ReTa (space group Cmmm) (under uniaxial strain of +0.5% in the [010] direction) was studied in DFT-PBE, where its density of states within about 0.2 eV of the Fermi level equals 0.505 states/eV per atom, its mean Fermi velocity equals 7.106 10⁵ m/s, its energy relative to the unstrained cell equals 0.470 meV/atom and its uniaxial stress, positive in tension equals 1.607 GPa.
Within PBE+D3(BJ), AgGaSn (space group I4mm) (+2% isotropic strain within the (001) plane) is found to have a density of states within about 0.2 eV of the Fermi level of 0.407 states/eV per atom.
CoPtSi2 (space group P21) was studied in DFT-PBEsol, where its density of states within about 0.2 eV of the Fermi level equals 0.399 states/eV per atom.
GaInN4Y2 (space group P4/mmm) was studied in DFT-PBE (remark: doubtful), where its density of states within about 0.2 eV of the Fermi level equals 0.062 states/eV per atom.
CoFeNiPt (space group Pmmm) (+2.4% isotropic strain within the (010) plane) was studied in DFT (LDA), where its density of states within about 0.2 eV of the Fermi level equals 0.798 states/eV per atom, its mean Fermi velocity equals 3.436 10⁵ m/s, its spin polarisation near the Fermi level equals -38.77 % and its largest spin moment on one atom equals 2.808 μB.
Within DFT-r2SCAN, CGaRu3 (space group Pm-3m) (in the ZrRu3C lattice) is found to have a density of states within about 0.2 eV of the Fermi level of 0.927 states/eV per atom.
Within DFT-PBE, Al (space group Im-3m) is found to have a density of states within about 0.2 eV of the Fermi level of 0.425 states/eV per atom, a mean Fermi velocity of 16.50 10⁵ m/s and an energy relative to the hcp structure of 65.08 meV/atom.
Within DFT-PBE, GeSiZr2 (space group Pmn21) is found to have a density of states within about 0.2 eV of the Fermi level of 0.236 states/eV per atom.
Within revPBE, MnFe2 (space group Cmmm) (+0.5% biaxial strain in the (001) plane) is found to have a density of states within about 0.2 eV of the Fermi level of 1.077 states/eV per atom, a spin polarisation near the Fermi level of 52.97 % and a largest spin moment on one atom of 2.337 μB.
C2Ge2NbSi3 (space group P3m1) was studied in DFT (LDA), where its density of states within about 0.2 eV of the Fermi level equals 0.378 states/eV per atom.
Within DFT-PBEsol, MgZn (space group Pm-3m) (at 7.5 GPa) is found to have a density of states within about 0.2 eV of the Fermi level of 0.293 states/eV per atom and a mean Fermi velocity of 12.67 10⁵ m/s.
Within r2SCAN+D3(BJ), In4N3Sb (space group Pmm2) (in the In4N3As lattice) (remark: doubtful) is found to have a density of states within about 0.2 eV of the Fermi level of 0.127 states/eV per atom.
Within DFT-PBEsol, YCu2Er (space group Fm-3m) is found to have a density of states within about 0.2 eV of the Fermi level of 1.643 states/eV per atom, a mean Fermi velocity of 1.880 10⁵ m/s, a spin polarisation near the Fermi level of -61.83 %, a shear modulus (Hill average) of 37.08 GPa, a Young's modulus (Hill average) of 95.02 GPa and an elastic constant C11 of 114.8 GPa.
CN3Sc4 (space group Pm-3m) was studied in DFT-PBE, where its density of states within about 0.2 eV of the Fermi level equals 0.241 states/eV per atom.
CoPd2Si6 (space group P-3m1) was studied in DFT-PBE, where its density of states within about 0.2 eV of the Fermi level equals 0.194 states/eV per atom.
Within DFT-r2SCAN, Fe3NiN (space group Pm-3m) (on the lattice of Fe3PdN) is found to have a density of states within about 0.2 eV of the Fermi level of 0.729 states/eV per atom, a spin polarisation near the Fermi level of -81.44 % and a largest spin moment on one atom of 2.856 μB.
CeB3C3 (space group R3m) was studied in DFT (LDA) (remark: doubtful), where its density of states within about 0.2 eV of the Fermi level equals 0.510 states/eV per atom.
Within DFT (LDA), C2TaW (space group R-3m) is found to have a density of states within about 0.2 eV of the Fermi level of 0.372 states/eV per atom and a mean Fermi velocity of 7.451 10⁵ m/s.
Within DFT-PBE, Au2LaMn (space group P4/mmm) (+1% isotropic strain within the (001) plane) is found to have a density of states within about 0.2 eV of the Fermi level of 0.677 states/eV per atom, a mean Fermi velocity of 4.264 10⁵ m/s, a spin polarisation near the Fermi level of -28.09 % and a largest spin moment on one atom of 3.959 μB.
Within AM05, Pt (space group Fm-3m) is found to have a density of states within about 0.2 eV of the Fermi level of 1.766 states/eV per atom and a mean Fermi velocity of 4.369 10⁵ m/s.
AuAlGa (space group F-43m) was studied in DFT-PBEsol, where its density of states within about 0.2 eV of the Fermi level equals 0.292 states/eV per atom, its mean Fermi velocity equals 11.53 10⁵ m/s, its shear modulus (Hill average) equals 28.46 GPa, its Young's modulus (Hill average) equals 78.32 GPa, its elastic constant C11 equals 128.4 GPa and its elastic constant C12 equals 93.60 GPa.
AlB2-type YB2 (space group P6/mmm) was studied in DFT-r2SCAN, where its density of states within about 0.2 eV of the Fermi level equals 0.285 states/eV per atom and its mean Fermi velocity equals 6.529 10⁵ m/s.
Within DFT (LDA), PtAl (space group R-3m) is found to have a density of states within about 0.2 eV of the Fermi level of 0.270 states/eV per atom and a mean Fermi velocity of 9.685 10⁵ m/s.
Within DFT-r2SCAN, CdSb2Sn (space group P3m1) (+3% strain along the [0001] axis, no transverse cell relaxation) is found to have a density of states within about 0.2 eV of the Fermi level of 0.241 states/eV per atom, an energy relative to the unstrained cell of 6.428 meV/atom and a uniaxial stress, positive in tension of 1.992 GPa.
NbW (space group Cmmm) was studied in revPBE, where its density of states within about 0.2 eV of the Fermi level equals 0.688 states/eV per atom, its mean Fermi velocity equals 6.886 10⁵ m/s, its shear modulus (Hill average) equals 75.31 GPa, its Young's modulus (Hill average) equals 204.2 GPa, its Poisson's ratio (Hill average) equals 0.355 and its longitudinal speed of sound in a polycrystal equals 5.011 km/s.
Within DFT-r2SCAN, HfSi4W3 (space group Pmm2) is found to have a density of states within about 0.2 eV of the Fermi level of 0.374 states/eV per atom.
hexagonal CW ([1-100], [11-20] shear strain component = +2.4%) was studied in DFT-r2SCAN, where its density of states within about 0.2 eV of the Fermi level equals 0.129 states/eV per atom, its energy relative to the unstrained cell equals 4.607 meV/atom and its shear stress equals 5.892 GPa.
Within DFT (LDA), Ir2Au2Ga3Al3 (space group Pm) (+0.8% uniaxial strain along [001]) is found to have a density of states within about 0.2 eV of the Fermi level of 0.215 states/eV per atom, an energy relative to the unstrained cell of 0.513 meV/atom and a uniaxial stress, positive in tension of 1.298 GPa.
SnMoS4 (space group P3m1) (on the lattice of SnMoSe4) was studied in DFT (LDA) (remark: doubtful), where its density of states within about 0.2 eV of the Fermi level equals 0.355 states/eV per atom.
Within DFT-PBE, Fe2RuPd (space group Pmmm) is found to have a density of states within about 0.2 eV of the Fermi level of 1.140 states/eV per atom, a mean Fermi velocity of 2.754 10⁵ m/s, a spin polarisation near the Fermi level of -4.48 % and a largest spin moment on one atom of 2.433 μB.
Within MS2, B4Co2FeNi (space group Pm) (+1% isotropic strain within the (010) plane) (remark: doubtful) is found to have a density of states within about 0.2 eV of the Fermi level of 0.247 states/eV per atom.
Within DFT-PBEsol, a sheet of SrZrTe6 (+0.75% biaxial strain in its plane) is found to have a density of states within about 0.2 eV of the Fermi level of 0.399 states/eV per atom, an energy relative to the unstrained cell of 1.647 meV/atom and a mean in-plane stress, positive in tension of 1.451 N/m.